When Cu2NiSiS4 (space group I-42m) is calculated with DFT (LDA) (remark: not the ground state), the magnetic moment per atom is 0.12 μ_B/atom.
We ran DFT-PBEsol on Fe2Sr3O5 (space group Immm) and found that its magnetic moment per atom is 0.49 μ_B/atom.